Calculated properties

crystal; symmetry; method; average Au-site bond length (4 nearest neighbors) [Å]
Au2Al2SSe3; C2; DFT-HSE06; 2.716
Au2Ga2Se3Te; C2; DFT-HSE06; 2.736